DFT results

Compound	Symmetry	System	Method	Remark	Result
ordered GaTe₀.₅Se₀.₅	P6₃mc	Se-site As, 1 out of 8	PBEsol+D3(BJ)	doubtful	net spin magnetisation per cell 0.008 μ_B; maximum site-projected spin moment 0.000 μ_B
ordered SnS₁.₅Se₀.₅	Pmc2₁	2D sheet, 1L nanosheet	r2SCAN+rVV10	doubtful	ionization potential 6.56 eV